When Ba3Rh(CN)3 (space group P63/m) is calculated with HSE06 hybrid DFT, the calculated band gap is 0.96 eV. We ran HSE06 hybrid DFT on Sr2HoTaO6 (space group No. 14) (remark: 4f levels left out) and found that its calculated band gap is 5.51 eV. When Cs2Zn3S4 (space group Ccce) is calculated with HSE06 hybrid DFT, the calculated band gap is 3.88 eV. We ran DD-r²SCANH with spin-orbit coupling on Rb2PbF6 (space group P-3m1) and found that its calculated band gap is 8.68 eV.